DFT results

[PBE0-D3(BJ)//ωB97X-D3(BJ)] gas-phase ion-pair formation e⁻ + Si(NHtBu)2 → Si(NHtBu)⁻ + NHtBu⁺ (rearranged) + e⁻ (remark: not checked against measurements; a ground state's spin is unsure): thermochemical reaction threshold ΔE(0 K) = 8.61 eV
[PBE0-D3(BJ)//ωB97X-D3(BJ)] gas-phase dissociative electron attachment e⁻ + Al(vinyl)Cl2 → AlCl2⁻ + C2H3 (remark: not checked against measurements): thermochemical reaction threshold ΔE(0 K) = 1.54 eV
[PBE0-D3(BJ)//ωB97X-D3(BJ)] gas-phase dissociative electron attachment e⁻ + HMe-amd → CH3NCCH3 + NHMe⁻, parent molecule: N,N'-dimethylacetamidine (remark: not checked against measurements): thermochemical reaction threshold ΔE(0 K) = 3.55 eV
[r²SCAN-D4//ωB97X-D3(BJ)] ion-pair production in the gas phase (e + InBr3(C2H4) → InBr2(C2H4)⁺ + Br⁻ + e) (remark: not checked against measurements): thermochemical reaction threshold ΔE(0 K) = 7.08 eV
[B2GP-PLYP-D3(BJ)//ωB97X-D3(BJ)] the gas-phase dissociative electron attachment e⁻ + SnCl3(NSi2H6) → SnCl3⁻ + NSi2H6 (remark: not checked against measurements): thermochemical reaction threshold ΔE(0 K) = -0.67 eV
[CCSD(T)//ωB97X-D3(BJ)] ZnCl⁺ + Cl + 2e⁻ channel in electron ionization of gaseous ZnCl2 (remark: not checked against measurements): thermochemical reaction threshold ΔE(0 K) = 13.34 eV
[B2GP-PLYP-D3(BJ)//ωB97X-D3(BJ)] ion-pair production in the gas phase (e + TaF2 → TaF⁺ + F⁻ + e) (remark: not checked against measurements; a ground state's spin is unsure): thermochemical reaction threshold ΔE(0 K) = 10.83 eV
[B2GP-PLYP-D3(BJ)//ωB97X-D3(BJ)] the gas-phase ion-pair formation e⁻ + GaMe2(OtBu) → GaMe2⁺ + OtBu⁻ + e⁻ (remark: not checked against measurements): thermochemical reaction threshold ΔE(0 K) = 8.28 eV